Computed values

Within PET-OMAD-S (machine-learned potential), SnSi4C3Ge2 (Cm) is found to have a shear modulus (Hill average) of 78.21 GPa, a Young's modulus (Hill average) of 195.0 GPa, a Poisson's ratio (Hill average) of 0.247, a Vickers hardness (empirical estimate) of 11.81 GPa, a longitudinal speed of sound in a polycrystal of 7.104 km/s and a transverse speed of sound in a polycrystal of 4.120 km/s.